Computed values

Within HSE06, BaSrThO4 (space group Pmc21) is found to have a calculated bandgap energy of 4.69 eV.
rhombohedral BeB2O3F2 (space group R3, #146) (start: r²SCAN) was studied in GW (G0W0@r2SCAN), where its calculated bandgap energy equals 11.80 eV.